Calculated properties

r²SCAN predicts that cubic Sc-Ga compound ScGa (Pm-3m) has a first-neighbor distance r(Sc–Ga) of 2.89 Å.
r²SCAN predicts that orthorhombic La-Pd-Zn compound La₂Pd₅Zn₄ (Fmmm) has a first-neighbor distance r(Pd–Zn) of 2.49 Å and a first-neighbor distance r(La–Zn) of 3.21 Å.
r²SCAN predicts that orthorhombic scandium silicide (ScSi) (Pnma) has a dNN(Si–Si) of 2.41 Å and a first-neighbor distance r(Sc–Si) of 2.77 Å.
r²SCAN predicts that tetragonal Sc₂Ru₅GeSi₂ (P4/mbm) has a first-neighbor distance r(Ru–Si) of 2.34 Å, a first-neighbor distance r(Ru–Ge) of 2.60 Å and a first-neighbor distance r(Sc–Si) of 2.73 Å.